According to r2SCAN, Mo2Co3Ag (P-6m2) has a crystal density of 9.716 g/cm^3, a mean nearest-neighbour distance of 2.611 Å, a lattice parameter a of 2.698 Å, a c-axis length of 12.91 Å and an average nearest-neighbor distance at the 12-coordinate Ag site of 2.730 Å.
According to PBEsol+DMFT, Ba2MnTeO6 (No. 225) (under biaxial strain of -1.5% in the (001) plane) (remark: not the ground state) has a largest long-lived d-shell local moment in the paramagnetic state of 4.795 Bohr magnetons and a largest instantaneous d-shell moment m_inst of 4.816 Bohr magnetons.